Computed values

We ran PBEsol on Nd2PtPdP2 (P-6m2) (on the lattice of La2PtPdP2) and found that its magnetic moment is 1.1 μB/atom.